Q: What does r2SCAN on r2SCAN+rVV10 geometries give for a C atom (in a molecule with no bond to the surface; bonded to H, 2 C and Ru; one of 8 alike) of intact adsorbed Ru(EtCp)2 on hydroxyl-covered (0001) face of alpha-Al2O3 bearing 15.3 bridged OH groups per square nanometre (surface coverage 0.73 nm⁻²)?
A: The ground-state q_Bader(C) is -0.14 e, the atoms-in-molecules (AIM) charge on C with the core vacancy present and its charge counted is -1.22 e, the Bader electron gain ΔN of the adsorbate in response to core ionization (overestimates the transferred charge) is 0.06 and the initial-state ΔBE(C 1s) range across like atoms (max − min) is 0.30 eV.

Task: estimate the HISS result for interstitial hydrogen in amorphous indium tungsten zinc oxide (In:W:Zn = 3:1:2) (155-atom supercell, sample 1) (remark: a learned potential made the glass; the activation energy is too high, to judge by measurements on In-Ga-Zn oxides).
Answer: long-range migration barrier from the lowest-energy site, charge state +1 1.12 eV

Q: What does r2SCAN+rVV10 give for the reaction O-H* + ZrCl4 → O-ZrCl3* + HCl (first ligand exchange) on a-InGaZnO4 (6.9 OH/nm²) (simulation box cross-sectional area: 1.16 nm2) (remark: this method missed its lab check on barriers; a higher saddle may lie on the way; one patch of a glass that a learned potential made; other bonds change too)?
A: The activation energy from the adsorbed state is 1.36 eV, the transition state energy E_TS referenced to the non-interacting reactants is -1.60 eV, the back-reaction barrier from the surface-bound products is 0.07 eV and the overall E_a (max. rise from any state to a later state, incl. desorption) is 1.63 eV.

Task: estimate the HSE06+D3(BJ) result for Mo at the Si site near the interface of a-SiO2 on ML MoS2 (6.9 Å into the amorphous SiO2 from interface 2, at a site bonded to 4 O, Fermi level at the VBM of monolayer MoS2, against bcc Mo and Si) (remark: one site in one model; includes a wider rearrangement of the stack; a hybrid's energy for a metal is a doubtful reference; not checked against measurements).
Answer: defect formation energy in charge state -1 8.63 eV

Task: estimate the PBEsol ΔSCF on r2SCAN+rVV10 geometries result for an O atom (in C6H17HfN2O; bonded to H and Hf, and to Zr of the surface) of the adsorbed product of the step O-Hf(NEtMe)3* + H2O → O-Hf(NEtMe)2(OH)* + HNEtMe (earlier: Hf(NEtMe)4 binds at O-H and loses NEtMe as HNEtMe) on hydroxylated m-ZrO2(-111) at a bridging OH coverage of 4.5 nm⁻² (surface coverage 0.75 nm⁻²) (remark: its lab check passed, but had no case like this; the product may have lower forms).
Answer: O 1s binding energy (referenced to the vacuum level of the adsorbate-free surface, calibrated to one measured line) 536.78 eV and O 1s core-level shift with respect to the substrate line 1.95 eV

Task: estimate the r2SCAN+rVV10 result for CF2 adsorbed on the clean TaC(100) surface (intact molecule, surface coverage 0.78 nm^-2) (remark: at best metastable, as a reacted form is lower in r2SCAN+rVV10).
Answer: substrate deformation energy E_def,sub 0.39 eV, adsorbate strain energy (distortion/interaction analysis) 0.03 eV, interaction energy of the strained adsorbate and surface in the distortion/interaction analysis -2.42 eV, non-local van der Waals contribution to the adsorption energy -0.17 eV, change in zero-point energy upon adsorption 0.06 eV and ω_max of the adsorbate (harmonic) 1150 cm^-1

Q: What does r2SCAN on r2SCAN+rVV10 geometries give for the reaction Sn-O + H2O → Sn-OH + H-O of one molecule with one Sn-O bond in SnO2 (amorphous) (one bond selected for low E_TS, r = 1.93 Å, CN(attacked Sn) = 5 O, CN(leaving O) = 2 Sn, θ(Sn–O–Sn) = 128°) (remark: barely checked against measurements; a learned potential made the glass; probably about 0.2 eV too low, to judge by coupled cluster on molecules; the search is unsure in glasses with a metal; the attacked bond doesn't fully break)?
A: The E(TS) − E(free molecule) − E(empty glass) is -0.28 eV.

Task: estimate the RPBE//rev-vdW-DF2 result for the elementary step Co(acac)3* + O* → Co(acac)2* + CH3C(O)2CHC(CH3)O* (acac = acetylacetonate) on Co(0001) (acac: acetylacetonate) (remark: the barrier may be far too high, as the path may not begin at the reactant's lowest pose; DFT didn't follow the whole path).
Answer: activation barrier from reactants adsorbed at infinite separation 1.24 eV

Q: What does LAK on r2SCAN geometries give for a Zn atom (bonded to 3 O; to 4 O without the defect; 1.51 Å from the defect) at an O vacancy (charge 0; the missing O was bonded to 4 Zn; nearest metals Zn at 1.5 Å, Zn at 1.8 Å, Zn at 1.9 Å, Zn at 2.5 Å and Zn at 3.3 Å) in amorphous gallium zinc oxide with an atomic Ga:Zn ratio of 1:5 (remark: such values missed their lab check; a learned potential made the glass)?
A: The ⁶⁷Zn NQCC (C_Q) is -16.0 MHz.

Task: estimate the harmonic transition-state theory on optB88-vdW//rev-vdW-DF2 result for the reaction MoF* → Mo* + F* on Si-terminated Mo3Si(110) precovered with 5.9 F per nm² (slab area 1.35 × 10⁻¹⁴ cm² per cell) (remark: the same calculation in rev-vdW-DF2 missed its lab check on clean surfaces' barriers; the layer rearranges into a higher form than its reference, and a lower one may exist; the barrier may be too high, as the path starts above the reactants' lowest state; may be too fast, as any rise to the separated fragments isn't counted).
Answer: log10 k_fwd (s⁻¹) at 200 °C 0.9, log10 k_fwd (s⁻¹) at 300 °C 2.8 and log10 k_fwd (s⁻¹) at 400 °C 4.2

Q: What does HSE06-D3(BJ)//r2SCAN+rVV10 give for the reaction H(g) + CH3* → CH2* + H2(g) (abstraction by a radical) at a surface Si atom on otherwise H-covered 4H-SiC(0001) (neighbouring Si atom carrying H, lateral cell area 0.98 nm²) (remark: not checked against measurements)?
A: The E_ads of the unreacted molecule (negative = bound) is -0.03 eV, the reaction energy ΔE, separated reactants → adsorbed products (before desorption) is -0.07 eV and the energy required to desorb the gaseous product is 0.05 eV.

Task: estimate the HSE06 result for interstitial O near the interface of Hf0.5Zr0.5O2/SiO2 on Si(001) (0.3 Å into the amorphous Hf0.5Zr0.5O2 from interface 2, the first interface of SiO2 with Hf0.5Zr0.5O2, bonded to 1 Hf + 1 O + 1 Zr at charge 0, bonded to 1 Si + 1 Zr at charge -2, Fermi level at the VBM of Si, against O2 molecules) (remark: one site in one model; the defect moves or rebonds away from this site; not checked against measurements).
Answer: defect formation energy in charge state -2 -0.50 eV